ordered Mg0.5Zn0.5Se (space group P-6m2) / GGA-PBEsol / elastic modulus C44 24.08 GPa / Poisson's ratio (Hill) 0.359 / aggregate compressional wave velocity VP 4.252 km s⁻¹ / speed of sound (shear waves, polycrystal) 1.992 km s⁻¹ / elastic Debye temperature θD 234.1 K